Computed values

Compound  Space group  Case  Theory  Remark  Result
TiN  -  +3% (110) biaxial strain  LAK  -  DOS within ~0.2 eV of E_F 0.452 states/eV per atom; average Fermi velocity 6.653 10⁵ m/s; energy relative to the unstrained structure 32.66 meV/atom; direction-averaged in-plane stress σ_ip (positive for tension) 16.24 GPa
Rh2O3  R-3c  +0.8% biaxial strain in the (0001) plane  PBE  -  atomic volume 11 Å³/atom
CsCl-type FeSi  -  -  LDA  doubtful: it includes the strain energy of another functional's geometry  ΔE relative to P213 5.42 meV/atom
BiSbNb2Cl16  C2  ε_[010] = +3%, uniaxial  HSE06@PBE  -  theoretical band-gap energy 2.7 eV
Pt3Al  Pm-3m  -  MEAM (force field)  -  ΔE relative to P4/mbm 0.00 meV/atom
Ba3ZrTi2O9  P4/mmm  -  rigid-ion Morse (force field)  -  atomic volume 14 Å³/atom
AgCuBr2  R3m  uniaxial ε_[0001] = +2.25%, ε_⊥ = 0  revPBE  -  energy relative to the unstrained structure 2.245 meV/atom; σ (uniaxial, tension positive) 1.043 GPa
TiSn3S5Se3  P3m1  ε_[1-100] = +2.4%, uniaxial  PET-OMAD-S+D3(BJ) (machine-learned potential)  -  energy relative to the unstrained structure 4.083 meV/atom; σ (uniaxial, tension positive) 2.545 GPa